Within ωB97M-V//r2SCAN+rVV10, (cyclopentadienyl)tris(dimethylamido)hafnium adsorbed on F-terminated amorphous HfO<sub>2</sub> (6.7 F nm⁻²) (1.19 nm² cell) (remark: not checked against measurements; one patch of a glass that a learned potential made; the slab has a lower form) is found to have a molecular adsorption energy (negative if bound) of -2.56 eV. Bis(ethylcyclopentadienyl)ruthenium adsorbed on a full inhibitor layer of phenol (bound by phenol + OH* → C6H5O* + H2O; 4.1 per nm²), less one molecule per cell, on a-SiO<sub>2</sub> (4.1 OH/nm²) (1.45 nm² cell) was studied in rev-vdW-DF2//r2SCAN+rVV10 (remark: not checked against measurements; one patch of a glass that a learned potential made; the slab has a lower form), where its molecular adsorption energy (negative if bound) equals -0.77 eV.